Calculated properties

According to r2SCAN+rVV10, a (001) superlattice of rutile TiO2 and SnO2 (1 and 3 cation planes in turn, stress-free, space group Cmmm) (remark: not checked against measurements) has a mean distance between tin and its coordinating neighbours of 2.057 Å, a shortest bond distance involving tin of 2.032 Å, an effective number of nearest neighbors around Sn of 6, a greatest distance of any Sn atom from its ideal site of 0.03 Å, a mean distance between titanium and its coordinating neighbours of 1.972 Å and a shortest bond distance involving titanium of 1.972 Å.